Simulation summary

Compound & Symmetry & Case & Theory & Remark & Result \\
\hline
an extra Cu atom in amorphous Si4O5N2 & - & mean over cells' lowest sites & r2SCAN+rVV10 on r2SCAN geometries & not checked against measurements; a learned potential made the glass; inside a band & (+1/+2) thermodynamic transition level above the valence band edge -0.28 eV \\
Zr$_5$AlSn$_3$ & P6$_3$/mcm, No. 193 & r2SCAN structure & r2SCAN with spin–orbit coupling & - & Sharvin conductance per unit area through the (0001) plane 0.471 ×10¹⁵ S/m²; Sharvin conductance per unit area through the (10$\bar{1}$0) plane 0.227 ×10¹⁵ S/m²; Sharvin conductance per unit area through the (11$\bar{2}$0) plane 0.229 ×10¹⁵ S/m²; Sharvin conductance per unit area through the (10$\bar{1}$1) plane 0.409 ×10¹⁵ S/m² \\
uncovered monoclinic ZrO$_2$ ($\bar{1}$11) & - & etch step CH3F(g) → CH3 (on 1 O) + F (on 1 Zr) (CH3F breaking its C-F bond), 1.33 nm² cell & transition-state theory on r2SCAN+rVV10 & not checked against measurements & base-10 logarithm of the forward rate per unoccupied site in s⁻¹, from the gas at 1 Torr, 250 °C -5.9; base-10 logarithm of the forward rate per unoccupied site in s⁻¹, from the gas at 1 Torr, 600 °C -2.7; log10 k$_{ads}$→TS (s⁻¹) at 25 °C, adsorbed state as reactant -12.4; log10 k$_{ads}$→TS (s⁻¹) at 250 °C, adsorbed state as reactant -1.9; log10 k$_{ads}$→TS (s⁻¹) at 600 °C, adsorbed state as reactant 3.7 \\
(01$\bar{1}$2) InF$_3$ & - & ligand transfer F* + AlCl(CH3)2 → CH3* + AlFCl(CH3), which hands CH3 to a top In atom (originally bonded to 6 F), 1.17 nm² cell & r2SCAN+rVV10 & - & r(C-In) at the TS, bond formed 2.21 Å; r(Al-F) at the TS, bond formed 2.29 Å; aluminum-carbon distance in the transition-state geometry, for the bond that breaks 2.24 Å; F-In interatomic distance at the saddle point, shorter of two bonds the reaction breaks 2.15 Å; F-In interatomic distance at the saddle point, longer of two bonds the reaction breaks 2.30 Å; lower bound on the imaginary frequency of the transition state 119 cm^-1 \\